Computed values

Within r2SCAN with semicore states, an O atom (bonded to 1 Ga and 3 Zn at 1.95 to 2.02 Å) in amorphous Ga-Zn oxide (Ga:Zn = 1:5) (defect-free, quenched sample 3) (remark: such values missed their lab check; a learned potential made the glass) is found to have a ¹⁷O C_Q of -1.42 MHz.
Within LAK on r2SCAN geometries, an O atom (bonded to 1 Ga and 3 Zn; 2.84 Å from the defect) at an O vacancy with one H 2.4 Å away (charge -1; as H on metal; the missing O was bonded to 1 Ga and 3 Zn; the metals nearest to the vacant site are Zn at 1.6 Å, Ga at 1.8 Å, Zn at 2.0 Å, Zn at 2.5 Å and Zn at 3.5 Å) in amorphous Ga-Zn-O with Ga:Zn = 1:2 (remark: such values missed their lab check; a learned potential made the glass; metals trap two of the electrons, and in HSE06 such forms are almost never as stable as charge +1) is found to have a ¹⁷O C_Q of 3.22 MHz.
Within LAK on r2SCAN geometries, an O atom (bonded to 3 Ga; 3.80 Å from the defect) at an O vacancy (charge +2; the missing O was bonded to 1 Ga and 3 Zn; nearest metals Ga at 2.1 Å, Zn at 2.7 Å, Zn at 2.8 Å, Zn at 2.9 Å and Ga at 3.2 Å) in amorphous Ga-Zn-O with Ga:Zn = 1:1 (remark: such values missed their lab check; a learned potential made the glass; includes a lasting rearrangement of the glass) is found to have a ¹⁷O C_Q of 5.24 MHz.
Within LAK on r2SCAN geometries, an O atom (bonded to 3 Ga at 1.87 to 1.91 Å) (the higher in coupling of 2 such) in Ga$_{2}$O$_{3}$ in the amorphous phase (pristine structure from quench run 5) (remark: such values missed their lab check; a learned potential made the glass) is found to have a ¹⁷O C_Q of 5.52 MHz.
An O atom (bonded to 1 In and 2 Ga; 2.60 Å from the defect) at an O vacancy (charge +2; the missing O was bonded to 1 In and 2 Ga; nearest metals Ga at 1.8 Å, Ga at 2.3 Å, In at 2.5 Å, In at 3.1 Å and In at 3.4 Å) in amorphous In-Ga-O with In:Ga = 1:1 was studied in r²SCAN (remark: such values missed their lab check; a learned potential made the glass), where its ¹⁷O C_Q equals 5.33 MHz and its quadrupolar asymmetry equals 0.04.
Within LAK on r2SCAN geometries, an O atom (neighbours Ga at 1.90 Å (which has 5 O), Zn at 1.91 Å (3 O), Zn at 2.08 Å (5 O), In at 2.63 Å (7 O); 2.97 Å from the defect) at interstitial H (charge -1; as H on metal; nearest metals Zn at 1.6 Å, Zn at 1.8 Å, Ga at 2.5 Å, Zn at 3.1 Å and In at 3.2 Å) in amorphous In-Ga-Zn-O (In:Ga:Zn = 1:3:6) (remark: such values missed their lab check; a learned potential made the glass; usually not the lowest form at this charge) is found to have a ¹⁷O C_Q of -4.06 MHz and a quadrupolar asymmetry of 0.81.
Within r²SCAN, an O atom (bonded to 2 In and 2 Zn; to 2 In and 1 Zn without the defect; 2.55 Å from the defect) at interstitial H (charge -1; as H on metal; nearest metals In at 1.8 Å, Zn at 1.9 Å, Zn at 2.1 Å, In at 2.9 Å and In at 2.9 Å) in amorphous In-Zn-O with In:Zn = 1:2 (remark: such values missed their lab check; a learned potential made the glass; usually not the lowest form at this charge) is found to have a ¹⁷O C_Q of 2.40 MHz and a quadrupolar asymmetry of 0.20.
An O atom (bonded to 3 In and 1 Ga; to 2 In and 1 Ga without the defect; 2.96 Å from the defect) at interstitial H (charge -1; as a hydroxyl; nearest metals Ga at 2.6 Å, Ga at 2.6 Å, In at 2.6 Å, Ga at 2.6 Å and In at 2.7 Å) in amorphous In-Ga-Zn-O (In:Ga:Zn = 3:2:1) was studied in HSE06 on r2SCAN geometries (remark: such values missed their lab check; a learned potential made the glass; it may ionize in a larger cell; metals trap two of the electrons, and in HSE06 such forms are almost never as stable as charge +1), where its ¹⁷O C_Q equals 3.29 MHz.
Within r²SCAN, an O atom (bonded to 1 In and 2 Ga; 1.77 Å from the defect) at interstitial H (charge +1; as a hydroxyl; nearest metals Ga at 2.5 Å, In at 2.6 Å, Ga at 2.6 Å, In at 2.7 Å and In at 2.9 Å) in amorphous In-Ga-O with In:Ga = 1:2 (remark: such values missed their lab check; a learned potential made the glass) is found to have a ¹⁷O C_Q of 4.91 MHz and a quadrupolar asymmetry of 0.47.
Within HSE06 on r2SCAN geometries, an O atom (bonded to 3 In and 1 Ga; 3.69 Å from the defect) at interstitial H (charge +1; as a hydroxyl; nearest metals Zn at 2.5 Å, In at 2.5 Å, Ga at 2.7 Å, In at 2.7 Å and In at 2.9 Å) in amorphous In-Ga-Zn-O (In:Ga:Zn = 2:1:1) (remark: such values missed their lab check; a learned potential made the glass; includes a lasting rearrangement of the glass) is found to have a ¹⁷O C_Q of 2.14 MHz.
An O atom (bonded to 1 In and 2 Ga at 1.81 to 2.14 Å) in amorphous In-Ga-O with In:Ga = 1:5 (pristine structure from quench run 3) was studied in LAK on r2SCAN geometries (remark: such values missed their lab check; a learned potential made the glass), where its ¹⁷O C_Q equals 4.52 MHz.
Within LAK on r2SCAN geometries, an O atom (bonded to 1 In, 1 Ga and 2 Zn at 1.93 to 2.27 Å) in amorphous In-Ga-Zn oxide (In:Ga:Zn = 5:1:3) (defect-free, quenched sample 5) (remark: such values missed their lab check; a learned potential made the glass) is found to have a ¹⁷O C_Q of 2.11 MHz.
An O atom (bonded to 4 In at 2.10 to 2.20 Å) in In$_{2}$O$_{3}$ in the amorphous phase (pristine structure from quench run 6) was studied in r2SCAN with semicore states (remark: such values missed their lab check; a learned potential made the glass), where its ¹⁷O C_Q equals -1.47 MHz.
Within r²SCAN, an O atom (bonded to 3 In and 1 Zn; 2.47 Å from the defect) at an O vacancy with one H 3.6 Å away (charge -1; as H on metal; the missing O was bonded to 3 In and 1 Zn; the metals nearest to the vacant site are In at 1.7 Å, In at 2.0 Å, In at 2.3 Å, In at 3.5 Å and In at 3.9 Å) in amorphous In-Ga-Zn-O (In:Ga:Zn = 10:1:1) (remark: such values missed their lab check; a learned potential made the glass; it may ionize in a larger cell; metals trap two of the electrons, and in HSE06 such forms are almost never as stable as charge +1) is found to have a ¹⁷O C_Q of 3.02 MHz and a quadrupolar asymmetry of 0.58.
Within r²SCAN, an O atom (bonded to 1 In and 2 Ga; 2.98 Å from the defect) at an O vacancy (charge +2; the missing O was bonded to 1 In and 2 Ga; nearest metals Ga at 1.9 Å, Ga at 2.3 Å, In at 2.5 Å, In at 3.0 Å and Ga at 3.2 Å) in amorphous In-Ga-Zn-O (In:Ga:Zn = 2:3:1) (remark: such values missed their lab check; a learned potential made the glass) is found to have a ¹⁷O C_Q of 5.78 MHz and a quadrupolar asymmetry of 0.18.
Within HSE06 on r2SCAN geometries, an O atom (bonded to 1 Ga and 3 Zn; 3.01 Å from the defect) at interstitial H (charge +1; as a hydroxyl; nearest metals Zn at 2.3 Å, Ga at 2.5 Å, Zn at 2.5 Å, In at 2.7 Å and Ga at 2.9 Å) in amorphous In-Ga-Zn-O (In:Ga:Zn = 2:1:2) (remark: such values missed their lab check; a learned potential made the glass) is found to have a ¹⁷O C_Q of 3.17 MHz.
An O atom (bonded to 1 In, 1 Ga and 1 Zn; 3.94 Å from the defect) at interstitial H (charge +1; as a hydroxyl; nearest metals Zn at 2.5 Å, Zn at 2.6 Å, Ga at 3.3 Å, Zn at 3.4 Å and In at 3.4 Å) in low-density non-crystalline InGaZnO$_{4}$ (mass density 5.24 g/cm³) was studied in r²SCAN (remark: such values missed their lab check; a learned potential made the glass; includes a lasting rearrangement of the glass), where its ¹⁷O C_Q equals 4.78 MHz and its quadrupolar asymmetry equals 0.62.
An O atom (bonded to 2 In and 2 Zn; 3.52 Å from the defect) at an O vacancy holding one H (charge +1; as H on metal; the missing O was bonded to 3 In and 1 Zn; nearest metals In at 2.0 Å, Zn at 2.2 Å, In at 2.2 Å, In at 2.7 Å and Zn at 3.3 Å) in amorphous In-Zn-O with In:Zn = 2:1 was studied in r²SCAN (remark: such values missed their lab check; a learned potential made the glass), where its ¹⁷O C_Q equals -0.59 MHz and its quadrupolar asymmetry equals 0.85.
An O atom (bonded to 3 In; 1.62 Å from the defect) at interstitial H (charge -1; as a hydroxyl; nearest metals Zn at 2.5 Å, In at 2.7 Å, In at 2.9 Å, In at 2.9 Å and In at 3.1 Å) in amorphous In-Zn oxide (In:Zn = 5:1) was studied in r²SCAN (remark: such values missed their lab check; a learned potential made the glass; it may ionize in a larger cell; metals trap two of the electrons, and in HSE06 such forms are almost never as stable as charge +1; includes a lasting rearrangement of the glass), where its ¹⁷O C_Q equals 2.14 MHz and its quadrupolar asymmetry equals 0.45.
Within r²SCAN, an O atom (bonded to 1 In and 3 Zn; 3.11 Å from the defect) at interstitial H (charge -1; as H on metal; nearest metals Zn at 1.6 Å, Zn at 1.9 Å, Ga at 2.5 Å, Zn at 2.6 Å and Ga at 3.0 Å) in amorphous In-Ga-Zn-O (In:Ga:Zn = 1:1:2) (remark: such values missed their lab check; a learned potential made the glass; usually not the lowest form at this charge) is found to have a ¹⁷O C_Q of 3.21 MHz and a quadrupolar asymmetry of 0.26.
Within LAK on r2SCAN geometries, an O atom (bonded to 1 In, 1 Ga and 1 Zn; 2.75 Å from the defect) at an O vacancy with one H 3.5 Å away (charge -1; as H on metal; the missing O was bonded to 3 In and 1 Zn; the metals nearest to the vacant site are In at 1.9 Å, In at 2.2 Å, In at 2.2 Å, In at 2.4 Å and Zn at 2.9 Å) in amorphous In-Ga-Zn-O (In:Ga:Zn = 4:2:3) (remark: such values missed their lab check; a learned potential made the glass; it may ionize in a larger cell; metals trap two of the electrons, and in HSE06 such forms are almost never as stable as charge +1) is found to have a ¹⁷O C_Q of 4.40 MHz.
Within LAK on r2SCAN geometries, an O atom (bonded to 3 In and 1 Zn; 3.89 Å from the defect) at interstitial H (charge -1; as a hydroxyl; nearest metals In at 2.4 Å, In at 2.7 Å, In at 2.7 Å, In at 3.0 Å and Ga at 3.2 Å) in amorphous In-Ga-Zn-O (In:Ga:Zn = 3:1:1) (remark: such values missed their lab check; a learned potential made the glass; the structure isn't a minimum in HSE06; it may ionize in a larger cell; metals trap two of the electrons, and in HSE06 such forms are almost never as stable as charge +1) is found to have a ¹⁷O C_Q of 4.04 MHz.
Within LAK on r2SCAN geometries, an O atom (bonded to 1 In and 3 Zn; 3.17 Å from the defect) at an O vacancy holding one H (charge -1; as H on metal; the missing O was bonded to 2 In and 2 Zn; nearest metals Zn at 2.1 Å, In at 2.2 Å, In at 2.3 Å, Zn at 2.8 Å and Zn at 3.0 Å) in amorphous In-Zn-O with In:Zn = 1:3 (remark: such values missed their lab check; a learned potential made the glass; it may ionize in a larger cell; metals trap two of the electrons, and in HSE06 such forms are almost never as stable as charge +1; the sign means little, as η is near 1) is found to have a ¹⁷O C_Q of 2.13 MHz.
An O atom (bonded to 3 In and 1 Ga; 3.12 Å from the defect) at interstitial H (charge +1; as a hydroxyl; nearest metals In at 2.6 Å, Zn at 2.7 Å, In at 2.8 Å, In at 2.8 Å and Ga at 2.9 Å) in amorphous In-Ga-Zn-O (In:Ga:Zn = 5:1:6) was studied in LAK on r2SCAN geometries (remark: such values missed their lab check; a learned potential made the glass), where its ¹⁷O C_Q equals -1.63 MHz.
Within HSE06 on r2SCAN geometries, an O atom (bonded to 3 Ga; 3.04 Å from the defect) at an O vacancy (charge 0; the missing O was bonded to 2 Ga and 1 Zn; nearest metals Ga at 1.6 Å, Ga at 1.6 Å, Zn at 2.3 Å, Ga at 2.9 Å and Ga at 3.2 Å) in amorphous Ga-Zn oxide (Ga:Zn = 5:1) (remark: such values missed their lab check; a learned potential made the glass) is found to have a ¹⁷O C_Q of 6.15 MHz.
An O atom (bonded to 1 In and 4 Zn; 3.57 Å from the defect) at interstitial H (charge -1; as H on metal; nearest metals Zn at 1.7 Å, In at 1.8 Å, Zn at 2.7 Å, Zn at 2.8 Å and Zn at 3.0 Å) in amorphous In-Ga-Zn oxide (In:Ga:Zn = 2:1:3) was studied in HSE06 on r2SCAN geometries (remark: such values missed their lab check; a learned potential made the glass; usually not the lowest form at this charge; includes a lasting rearrangement of the glass), where its ¹⁷O C_Q equals -1.79 MHz.
An O atom (bonded to 2 In and 2 Ga; 3.36 Å from the defect) at an O vacancy with one H 3.9 Å away (charge -1; as H on metal; the missing O was bonded to 1 In and 2 Ga; the metals nearest to the vacant site are In at 1.4 Å, Ga at 1.7 Å, Zn at 2.2 Å, Ga at 2.8 Å and Zn at 3.6 Å) in amorphous In-Ga-Zn oxide (In:Ga:Zn = 1:2:1) was studied in LAK on r2SCAN geometries (remark: such values missed their lab check; a learned potential made the glass; metals trap two of the electrons, and in HSE06 such forms are almost never as stable as charge +1), where its ¹⁷O C_Q equals 2.20 MHz.
An O atom (bonded to 4 In; to 3 In without the defect; 3.09 Å from the defect) at interstitial H (charge -1; as H on metal; nearest metals Zn at 1.7 Å, In at 1.9 Å, Zn at 2.9 Å, Zn at 3.3 Å and Zn at 3.4 Å) in amorphous In-Zn-O with In:Zn = 1:1 was studied in HSE06 on r2SCAN geometries (remark: such values missed their lab check; a learned potential made the glass; usually not the lowest form at this charge; includes a lasting rearrangement of the glass), where its ¹⁷O C_Q equals 2.70 MHz.
Within HSE06 on r2SCAN geometries, an O atom (bonded to 1 In, 1 Ga and 1 Zn; 3.71 Å from the defect) at interstitial H (charge -1; as a hydroxyl; nearest metals Ga at 2.5 Å, Ga at 2.7 Å, In at 2.7 Å, In at 2.7 Å and Zn at 2.8 Å) in amorphous In-Ga-Zn oxide (In:Ga:Zn = 1:4:1) (remark: such values missed their lab check; a learned potential made the glass; metals trap two of the electrons, and in HSE06 such forms are almost never as stable as charge +1; includes a lasting rearrangement of the glass) is found to have a ¹⁷O C_Q of 5.20 MHz.
Within r²SCAN, an O atom (bonded to 2 In and 1 Ga; 3.82 Å from the defect) at interstitial H (charge -1; as a hydroxyl; nearest metals Ga at 2.5 Å, In at 2.5 Å, In at 2.9 Å, In at 2.9 Å and Ga at 2.9 Å) in amorphous In-Ga-O with In:Ga = 2:1 (remark: such values missed their lab check; a learned potential made the glass; metals trap two of the electrons, and in HSE06 such forms are almost never as stable as charge +1; includes a lasting rearrangement of the glass) is found to have a ¹⁷O C_Q of 5.08 MHz and a quadrupolar asymmetry of 0.78.
An O atom (bonded to 3 Ga; 3.34 Å from the defect) at interstitial H (charge -1; as H on metal; nearest metals Ga at 1.6 Å, Zn at 2.5 Å, Zn at 3.0 Å, Zn at 3.1 Å and Zn at 3.2 Å) in amorphous Ga-Zn-O with Ga:Zn = 2:1 was studied in r²SCAN (remark: such values missed their lab check; a learned potential made the glass; usually not the lowest form at this charge), where its ¹⁷O C_Q equals 5.78 MHz and its quadrupolar asymmetry equals 0.23.
Within LAK on r2SCAN geometries, an O atom (of a hydroxyl; neighbours Zn at 2.03 Å (which has 4 O), Zn at 2.12 Å (5 O), In at 2.14 Å (5 O); H at 0.995 Å; 1.0 Å from the defect) at interstitial H (charge +1; as a hydroxyl; nearest metals Zn at 2.4 Å, Zn at 2.4 Å, Zn at 2.4 Å, Zn at 2.6 Å and In at 2.7 Å) in amorphous In-Ga-Zn-O (In:Ga:Zn = 1:1:4) (remark: such values missed their lab check; a learned potential made the glass; includes a lasting rearrangement of the glass) is found to have a ¹⁷O C_Q of -4.91 MHz and a quadrupolar asymmetry of 0.64.